Calculated properties

According to DFT (PBEsol), CaZn2S3 (C2/m) has a density of 4.121 g/cm³, a mean distance to the nearest neighbour of 2.510 Å, a lattice constant a of 6.439 Å, a lattice constant b of 11.10 Å, a lattice constant c of 6.379 Å and a β of the conventional cell of 109.3 °.

At the DFT (r2SCAN) level, MgGeP2 (P-4m2) shows a density of 3.013 g/cm³ and a mean distance to the nearest neighbour of 2.394 Å. When MgGeP2 (sphalerite, F-43m) is measured, the density is 2.92 g/cm³ (298 K, X-ray).